{"formula": "BH3 adsorbed on Mo(110) precovered with 10.7 O per nm²", "case": "1.12 nm² cell", "xc": "RPBE//rev-vdW-DF2", "remark": "the same calculation in rev-vdW-DF2 missed its lab check on clean surfaces; the layer has a lower arrangement that the search missed", "adsorption energy (negative if bound) [eV]": -1.47, "change in adsorption energy from the clean surface (positive if weaker) [eV]": 0.97}
{"formula": "Hf(NEtMe)4 adsorbed on hydroxylated monoclinic ZrO2(-111), with 4.5 bridging OH per nm²", "case": "coverage 0.75 × 10¹⁴ cm⁻², molecular state", "xc": "rev-vdW-DF2//r2SCAN+rVV10", "remark": "not checked against measurements; at best metastable, as a reacted form is lower in r2SCAN+rVV10; a bond of the surface opens", "adsorption energy (negative if bound) [eV]": -1.56}
{"formula": "MeSH adsorbed on amorphous SiO2 with 4.1 F per nm²", "case": "coverage 0.69 × 10¹⁴ cm⁻², molecular state", "xc": "r2SCAN+rVV10", "remark": "not checked against measurements; one small patch, and a learned potential made the glass; the surface is metastable, as it has a lower form", "adsorption energy (negative if bound) [eV]": -0.37}
{"formula": "BuSH adsorbed on a free monolayer of MoS2", "case": "coverage 0.72 per nm², intact", "xc": "rev-vdW-DF2//r2SCAN+rVV10", "remark": "not checked against measurements", "adsorption energy (negative if bound) [eV]": -0.48}
{"formula": "WH2Cp2 adsorbed on W(110)", "xc": "optB88-vdW//rev-vdW-DF2", "remark": "the same calculation in rev-vdW-DF2 missed its lab check; some starts fell apart, so it may be short-lived", "adsorption energy (negative if bound) [eV]": -4.80, "formation energy (against W(s), CH4(g) and H2(g)) [eV]": 7.34}
{"formula": "Al2Cl6 adsorbed on the hydroxylated (0001) surface of α-Al2O3, with 15.3 bridging OH groups per nm²", "case": "coverage 0.73 × 10¹⁴ cm⁻², molecular state", "xc": "ωB97M-V//r2SCAN+rVV10", "remark": "not checked against measurements; partly dissociated, with a bond stretched by over 18%", "adsorption energy (negative if bound) [eV]": -3.33}
{"formula": "Pt(MeCp)Me3 adsorbed on Si(111), with one H on each top Si atom", "case": "coverage 0.87 × 10¹⁴ cm⁻², molecular state", "xc": "HSE06-D3//r2SCAN+rVV10", "remark": "not checked against measurements", "adsorption energy (negative if bound) [eV]": -0.59}
{"formula": "SiCl2I2 surface species on a TaSi2(10-12) slab with silicon termination", "xc": "rev-vdW-DF2", "remark": "this method missed its lab check", "adsorption energy (negative if bound) [eV]": -0.60, "formation energy (against HCl(g), SiH4(g), HI(g) and H2(g)) [eV]": -3.46}
{"formula": "1,2,4-triazole adsorbed on hydroxylated anatase TiO2(001), with 4.7 terminal OH per nm²", "case": "coverage 0.78 × 10¹⁴ cm⁻², molecular state", "xc": "ωB97M-V//r2SCAN+rVV10", "remark": "not checked against measurements; the real surface's reconstruction is left out", "adsorption energy (negative if bound) [eV]": -1.19}
{"formula": "O3 on a TiN(111) slab whose next N layer is fully exchanged for O", "case": "coverage 1.08 × 10¹⁴ cm⁻², molecular state", "xc": "r2SCAN+rVV10", "remark": "not checked against measurements; an idealized termination; at best metastable, as a reacted form is lower in r2SCAN+rVV10; a bond of the surface opens", "adsorption energy (negative if bound) [eV]": -3.59}
{"formula": "benzaldehyde adsorbed on Si0.5Ge0.5(100)-(2×1), with one H on each dimer atom", "case": "coverage 0.82 × 10¹⁴ cm⁻², molecular state", "xc": "ωB97M-V//r2SCAN+rVV10", "remark": "not checked against measurements; one random arrangement of the alloy; at best metastable, as a reacted form is lower in r2SCAN+rVV10", "adsorption energy (negative if bound) [eV]": -0.54}
{"formula": "CH3CHCHN(CH3)CH3 on Al-terminated θ-CuAl2(001)", "xc": "optB88-vdW//rev-vdW-DF2", "remark": "the same calculation in rev-vdW-DF2 missed its lab check", "adsorption energy (negative if bound) [eV]": -1.68, "formation energy (against CH4(g), NH3(g) and H2(g)) [eV]": 3.28}
{"formula": "H2S adsorbate on a substrate-free WS2 monolayer", "case": "coverage 0.72 × 10¹⁴ cm⁻², molecular state", "xc": "r2SCAN+rVV10", "remark": "not checked against measurements", "adsorption energy (negative if bound) [eV]": -0.16}
{"formula": "CO2 adsorbed on Ru(10-11)", "xc": "r2SCAN+rVV10//rev-vdW-DF2", "remark": "the same calculation in rev-vdW-DF2 missed its lab check", "adsorption energy (negative if bound) [eV]": -1.14, "formation energy (against H2O(g), CH4(g) and H2(g)) [eV]": 1.19}
{"formula": "CF3COOH on bare C54-phase TiSi2(001)", "case": "coverage 0.64 × 10¹⁴ cm⁻², molecular state", "xc": "optB88-vdW", "remark": "not checked against measurements; the thin slab distorts; the surface is metastable, as it has a lower form", "adsorption energy (negative if bound) [eV]": -2.51}
{"formula": "AlEt3 adsorbed on hydroxylated monoclinic HfO2(-111), with 2.3 terminal OH and 2.3 bridging OH per nm²", "case": "coverage 0.76 × 10¹⁴ cm⁻², molecular state", "xc": "RPBE-D3//r2SCAN+rVV10", "remark": "not checked against measurements; counts from the monomer, though the vapour can be largely dimers; a bond of the surface opens", "adsorption energy (negative if bound) [eV]": -1.80}
{"formula": "SiH3(NEt2) adsorbed on bare Cu(111)", "case": "coverage 1.14 × 10¹⁴ cm⁻², molecular state", "xc": "r2SCAN+rVV10", "remark": "this method missed its lab check", "adsorption energy (negative if bound) [eV]": -1.36}
{"formula": "SiF2(ads) on Ir(111)", "xc": "RPBE//rev-vdW-DF2", "remark": "the same calculation in rev-vdW-DF2 missed its lab check", "adsorption energy (negative if bound) [eV]": -2.64, "formation energy (against HF(g), SiH4(g) and H2(g)) [eV]": -3.52}
{"formula": "hexafluoroacetylacetone (enol) adsorbed on bare AlN(10-10)", "case": "coverage 1.08 × 10¹⁴ cm⁻², molecular state", "xc": "RPBE-D3//r2SCAN+rVV10", "remark": "not checked against measurements; at best metastable, as a reacted form is lower in r2SCAN+rVV10", "adsorption energy (negative if bound) [eV]": -2.64}
{"formula": "HfCl4 adsorbed on germanium (100)-(2×1) with one SH and one H on every dimer, the SH groups lined up on the same side of the row", "case": "coverage 0.78 × 10¹⁴ cm⁻², molecular state", "xc": "RPBE-D3//r2SCAN+rVV10", "remark": "not checked against measurements", "adsorption energy (negative if bound) [eV]": -0.64}
{"formula": "atomic I adsorbed on Si-terminated tetragonal MoSi2(112) precovered with 14.5 O per nm²", "case": "1.24 nm² cell", "xc": "optB88-vdW//rev-vdW-DF2", "remark": "the same calculation in rev-vdW-DF2 missed its lab check on clean surfaces; the surface itself rearranges; the layer has a lower arrangement that the search missed; may include a further rebuilding of the surface", "adsorption energy (negative if bound) [eV]": -2.89, "change in adsorption energy from the clean surface (positive if weaker) [eV]": -0.16}
{"formula": "CHCCHCO(ads) on Rh(111)", "xc": "rev-vdW-DF2", "remark": "this method missed its lab check", "adsorption energy (negative if bound) [eV]": -4.12, "formation energy (against CH4(g), H2O(g) and H2(g)) [eV]": 4.46}
{"formula": "atomic F adsorbed on Al-terminated RuAl(100) precovered with 11.2 F per nm²", "case": "surface cell area 1.07 nm²", "xc": "optB88-vdW//rev-vdW-DF2", "remark": "the same calculation in rev-vdW-DF2 missed its lab check on clean surfaces; the surface itself rearranges; the layer rearranges into a higher form than its reference, and a lower one may exist", "adsorption energy (negative if bound) [eV]": -5.09, "change in adsorption energy from the clean surface (positive if weaker) [eV]": 0.88}
{"formula": "Sn(NMe2)4 adsorbed on β-Si3N4(0001) with 6.0 F and 6.0 NH per nm²", "case": "coverage 0.67 × 10¹⁴ cm⁻², molecular state", "xc": "HSE06-D3//r2SCAN+rVV10", "remark": "not checked against measurements", "adsorption energy (negative if bound) [eV]": -0.75}
{"formula": "CH3F on a distorted clean cubic TaN(100) surface", "case": "coverage 0.65 × 10¹⁴ cm⁻², molecular state", "xc": "r2SCAN+rVV10", "remark": "this method missed its lab check; the thin slab distorts; the surface is metastable, as it has a lower form; at best metastable, as a reacted form is lower in r2SCAN+rVV10", "adsorption energy (negative if bound) [eV]": -0.65}
{"formula": "ethanoic acid adsorbed on the clean (110) face of In0.5Ga0.5As", "case": "coverage 0.69 × 10¹⁴ cm⁻², molecular state", "xc": "r2SCAN+rVV10", "remark": "this method missed its lab check; the alloy is an ordered stand-in", "adsorption energy (negative if bound) [eV]": -1.06}
{"formula": "GaEt3 adsorbed on 4H-SiC(0001), with one OH on each top Si atom", "case": "coverage 1.02 × 10¹⁴ cm⁻², molecular state", "xc": "rev-vdW-DF2//r2SCAN+rVV10", "remark": "not checked against measurements; an idealized termination", "adsorption energy (negative if bound) [eV]": -0.63}
{"formula": "adsorbed SiCl3I on Co/Si-terminated CoSi(100)", "xc": "RPBE//rev-vdW-DF2", "remark": "the same calculation in rev-vdW-DF2 missed its lab check", "adsorption energy (negative if bound) [eV]": 0.12, "formation energy (against HCl(g), SiH4(g), HI(g) and H2(g)) [eV]": -2.50}
{"formula": "SiH3(NiPr2) on the bare CoSi2(111) surface, terminated by a complete Si-Co-Si trilayer", "case": "coverage 0.91 × 10¹⁴ cm⁻², molecular state", "xc": "vdW-DF2", "remark": "not checked against measurements; at best metastable, as a reacted form is lower in r2SCAN+rVV10", "adsorption energy (negative if bound) [eV]": -0.49}
{"formula": "Ti(NMe2)4 adsorbed on bare β-Ga2O3(010)", "case": "coverage 0.73 × 10¹⁴ cm⁻², molecular state", "xc": "HSE06-D3//r2SCAN+rVV10", "remark": "not checked against measurements; partly dissociated, with a bond stretched by over 18%; the surface is metastable, as it has a lower form; a bond of the surface opens", "adsorption energy (negative if bound) [eV]": -4.99}
{"formula": "AlI adsorbed on (110)-oriented, Al/Ni-terminated NiAl after prior adsorption of 10.7 O atoms per nm²", "case": "surface cell area 0.94 nm²", "xc": "rev-vdW-DF2", "remark": "this method missed its lab check on clean surfaces; the surface itself rearranges", "adsorption energy (negative if bound) [eV]": -3.92, "change in adsorption energy from the clean surface (positive if weaker) [eV]": -1.50}
{"formula": "PF3 adsorbed on Al/Co-terminated CoAl(110)", "xc": "rev-vdW-DF2", "remark": "this method missed its lab check", "adsorption energy (negative if bound) [eV]": -1.94, "formation energy (against HF(g), PH3(g) and H2(g)) [eV]": -3.34}